First-principles data

With rigid-ion Morse (force field), we obtain for tetragonal ordered Ba₀.₈Ca₀.₂O in I4/mmm, No. 139 ((100) biaxial strain, ε∥ = +1.6%, ε⊥ = 0) an E_strained − E_unstrained of 4.311 meV/atom and a direction-averaged in-plane stress σip (positive for tension) of 2.129 GPa.